Calculated properties

Cl₃CsSr (space group P4/mbm) / r²SCAN+rVV10 / ΔH_f -2.69 eV per atom
PdSeTe (space group P3m1) / DFT (r2SCAN) / ΔH_f -0.32 eV per atom
Ti2CCl2 (space group R-3m) / r²SCAN+rVV10 / ΔH_f -1.66 eV per atom
BePtSe₂ (space group P4₂/mmc) / DFT (r2SCAN) / ΔH_f -0.62 eV per atom
B2 ClTl / optB86b-vdW / ΔH_f -1.14 eV per atom [lab value: formation enthalpy -204.1 kJ/mol (298 K)]
Bi2InPSe3 (space group P3m1) / rev-vdW-DF2 / ΔH_f -0.30 eV per atom
FNZr (space group R-3m) / r²SCAN+D4 / ΔH_f -2.85 eV per atom
AuBaCsHg₃ (space group P3m1) / DFT-PBEsol / ΔH_f -0.41 eV per atom
Li2PtP2 (space group P21/c) / r²SCAN+rVV10 / ΔH_f -0.83 eV per atom
Li₂O₃Pt (space group C2/m) / DFT (r2SCAN) / ΔH_f -1.50 eV per atom
Al₂Pd₂Sr (space group I4/mmm) / DFT (r2SCAN) / ΔH_f -0.72 eV per atom
ordered K₀.₅Na₀.₅H (space group R-3m) / DFT (r2SCAN) / ΔH_f -0.26 eV per atom
Zn4N2Te (space group I-4) / DFT (r2SCAN) / ΔH_f -0.12 eV per atom
CTi₇ (space group P3m1) / DFT-PBEsol / ΔH_f -0.23 eV per atom
Br₆Cs₂IrTl (space group Fm-3m) / DFT-PBEsol / ΔH_f -1.00 eV per atom
Ba₂Hg₂InSn (space group P-6m2) / DFT (r2SCAN) / ΔH_f -0.62 eV per atom